Computed values

Crystal  Symmetry  Functional  Result
(N2)(AsF5)  P1  r²SCAN+rVV10 shifted to the HSE06 gap  refractive index at long wavelengths 1.37; electronic permittivity 1.89; refractive index at 589 nm 1.38; birefringence at long wavelengths 0.078; birefringence at 589 nm 0.080; Abbe number 86
RhGeSe  P2_1  r²SCAN shifted to the HSE06 gap  refractive index at long wavelengths 4.59; electronic permittivity 21.1; refractive index at 589 nm 4.83; birefringence at long wavelengths 0.211; birefringence at 589 nm 0.780; onset of direct absorption at 1 per μm 1.00 eV
Cs2YGaBr6  P21/c  r²SCAN+rVV10 shifted to the HSE06 gap  refractive index at long wavelengths 1.87; electronic permittivity 3.51; refractive index at 589 nm 1.93; birefringence at long wavelengths 0.004; birefringence at 589 nm 0.004; Abbe number 20
K2HfCl6  P21/c  r²SCAN+rVV10 shifted to the HSE06 gap  refractive index at long wavelengths 1.74; electronic permittivity 3.03; refractive index at 589 nm 1.77; birefringence at long wavelengths 0.005; birefringence at 589 nm 0.006; Abbe number 34
Li6Po2Se  I4/mmm  r²SCAN shifted to the HSE06 gap with spin–orbit coupling  refractive index at long wavelengths 2.28; electronic permittivity 5.18; refractive index at 589 nm 2.47; birefringence at long wavelengths 0.026; birefringence at 589 nm 0.034; onset of direct absorption at 1 per μm 2.37 eV
calcium lead cadmium chloride Ca2PbCdCl8  P2/m  r²SCAN shifted to the HSE06 gap with spin–orbit coupling  refractive index at long wavelengths 1.83; electronic permittivity 3.35; refractive index at 589 nm 1.87; birefringence at long wavelengths 0.055; birefringence at 589 nm 0.061; Abbe number 26
cesium lanthanum gadolinium sulfide Cs2LaGdS4  P-3m1  r²SCAN+rVV10 shifted to the HSE06 gap  refractive index at long wavelengths 2.17; electronic permittivity 4.71; refractive index at 589 nm 2.28; birefringence at long wavelengths 0.069; birefringence at 589 nm 0.086; Abbe number 14
K2Al2H2O3  C2/m  r²SCAN shifted to the HSE06 gap  refractive index at long wavelengths 1.57; electronic permittivity 2.45; refractive index at 589 nm 1.58; birefringence at long wavelengths 0.024; birefringence at 589 nm 0.026; Abbe number 46